Calculated properties

DD-PBE0 predicts that a substitutional fluorine impurity (F_O) in an amorphous oxide of In and Zn in the atomic ratio 1:2 (O site originally coordinated by Zn (1.99 Å) and three In (2.17, 2.19 and 2.35 Å)) (remark: a learned potential made the glass; not checked against measurements; one site in one model) has a ΔE_rxn of O vacancy filling (½F2 reference, charge 0 → +1, E_F = E_C, negative when favored) of -5.08 eV and a ΔE_rxn of O vacancy filling (½F2 reference, charge +2 → +1, E_F = E_C, negative when favored) of -4.66 eV.
HISS predicts that a substitutional fluorine impurity (F_O) in an amorphous oxide of Ga and Zn in the atomic ratio 2:1 (site: O, original bonds: O–Ga 1.86 Å, O–Ga 1.92 Å, O–Ga 2.02 Å) (remark: a learned potential made the glass; not checked against measurements; one site in one model) has a ΔE_rxn of O vacancy filling (½F2 reference, charge 0 → +1, E_F = E_C, negative when favored) of -4.42 eV and a ΔE_rxn of O vacancy filling (½F2 reference, charge +2 → +1, E_F = E_C, negative when favored) of -5.46 eV.
r2SCAN predicts that the O-site N dopant in amorphous InGaZnO (In/Ga/Zn = 5/1/6) (nearest neighbors of the original O atom: Zn (1.99 Å), In (2.05 Å), Zn (2.12 Å), In (2.31 Å)) (remark: a learned potential made the glass; not checked against measurements, and a related check on crystals missed; one site in one model; in a larger cell the conduction band may take its electrons) has a ΔE_rxn of O vacancy filling (½N2 reference, charge 0 → -1, E_F = E_C, negative when favored) of 1.35 eV and a ΔE_rxn of O vacancy filling (½N2 reference, charge +2 → -1, E_F = E_C, negative when favored) of 1.46 eV.
r2SCAN gives a substitutional nitrogen impurity (N_O) in an amorphous oxide of In and Zn in the atomic ratio 5:1 (at an O site originally bonded to Zn at 2.04 Å, In at 2.27 Å, In at 2.32 Å, In at 2.43 Å, In at 2.53 Å) (remark: a learned potential made the glass; not checked against measurements, and a related check on crystals missed; one site in one model) a ΔE_rxn of O vacancy filling (½N2 reference, charge +2 → -1, E_F = E_C, negative when favored) of 1.99 eV.
DD-PBE0 predicts that the O-site F dopant in amorphous InGaZnO (In/Ga/Zn = 1/1/4) (at an O position whose bonds measured 1.85 and 1.85 Å to Ga and 1.92 Å to Zn before the defect was introduced) (remark: a learned potential made the glass; not checked against measurements; one site in one model) has a ΔE_rxn of O vacancy filling (½F2 reference, charge 0 → +1, E_F = E_C, negative when favored) of -4.11 eV and a ΔE_rxn of O vacancy filling (½F2 reference, charge +2 → +1, E_F = E_C, negative when favored) of -5.16 eV.
HISS predicts that F on O's site in amorphous InGaZnO4 of low density (5.53 g/cm³) (at an O site originally bonded to Zn at 1.82 Å, Ga at 1.90 Å, In at 2.21 Å, In at 2.49 Å) (remark: a learned potential made the glass; not checked against measurements; one site in one model) has a ΔE_rxn of O vacancy filling (½F2 reference, charge 0 → +1, E_F = E_C, negative when favored) of -3.88 eV and a ΔE_rxn of O vacancy filling (½F2 reference, charge +2 → +1, E_F = E_C, negative when favored) of -4.90 eV.
DD-PBE0 predicts that a substitutional fluorine impurity (F_O) in an amorphous oxide of In and Zn in the atomic ratio 1:3 (O site, d(O–Zn) = 1.92, 2.15 Å and d(O–In) = 2.17, 2.43 Å in the pristine structure) (remark: a learned potential made the glass; not checked against measurements; one site in one model) has a ΔE_rxn of O vacancy filling (½F2 reference, charge 0 → +1, E_F = E_C, negative when favored) of -4.20 eV and a ΔE_rxn of O vacancy filling (½F2 reference, charge +2 → +1, E_F = E_C, negative when favored) of -4.68 eV.
HISS gives F on O's site in amorphous In-Ga oxide (In:Ga = 3:1) (at an O site originally bonded to In at 2.13 Å, In at 2.21 Å, In at 2.31 Å, In at 2.64 Å) (remark: a learned potential made the glass; not checked against measurements; one site in one model) a ΔE_rxn of O vacancy filling (½F2 reference, charge 0 → +1, E_F = E_C, negative when favored) of -5.55 eV and a ΔE_rxn of O vacancy filling (½F2 reference, charge +2 → +1, E_F = E_C, negative when favored) of -4.84 eV.